First-principles data

When Pt3In2 [P63/mmc] is calculated with PBEsol (remark: doubtful), the near-Fermi-level density of states (DOS, window half-width ≈ 0.4 eV) is 0.216 states/eV per atom.
When rhombohedral RbTlI2 [R3m] is calculated with PBEsol, the E_f is -1.17 eV atom⁻¹.
When monoclinic H2Al2TeSeO10 [C2] is calculated with r²SCAN, the volume per atom is 11.0 Å^3/atom.
When a neutral Sb vacancy (next to 1 Se and 5 Te) in Sb2SeTe2 [P-1] (30-atom cell, from the pure elements) is calculated with r²SCAN+D4+SOC (remark: doubtful: it includes the strain energy of another functional's geometry), the ΔEf is 1.33 eV.
When cubic AgBC4P4 [P-43m] is calculated with HSE06+BSE, the exciton binding energy (lowest direct state) is 1.491 eV and the first bright exciton energy EX is 2.902 eV.
We ran LDA on orthorhombic TiNb2WAl12 [Cmm2] and found that its near-Fermi-level density of states (DOS, window half-width ≈ 0.4 eV) is 0.221 states/eV per atom.
We ran rev-vdW-DF2 on orthorhombic K3F2Br [Immm] and found that its electron effective mass m* is 0.47 m_0.
When orthorhombic CaIn2SnBi2 [Pmc2_1] is calculated with PET-MAD-S 1.6 (machine-learned potential) (remark: doubtful: it relaxed to a cell whose proportions differ from the given one's by over 8%), the E_f is -0.22 eV atom⁻¹.
When Ge incorporated on the Nb sublattice in trigonal niobium hemicarbide (Nb2C) [P-3m1] (substituted fraction x = 1/18) is calculated with BLYP, the near-Fermi-level density of states (DOS, window half-width ≈ 0.4 eV) is 0.469 states/eV per atom.
When Bi substituting for Sn in Ca4Sn3GeN8 [R-3m] (1 in 6) is calculated with HSE06, the calculated maximum gap around the Fermi energy is 1.164 eV and the calculated E_gap (HOMO-LUMO) is 0.000 eV.
We ran r²SCAN on cubic Cs2MoBr6 [Fm-3m] and found that its near-Fermi-level density of states (DOS, window half-width ≈ 0.4 eV) is 0.430 states/eV per atom, its near-EF spin polarization is 99.87 % and its maximum local spin moment is 1.707 Bohr magnetons.
When a neutral Mo-on-Al antisite in tetragonal WMo2Al [P4_2/mmc] (32-atom supercell) is calculated with HSEsol, the near-Fermi-level density of states (DOS, window half-width ≈ 0.4 eV) is 0.406 states/eV per atom.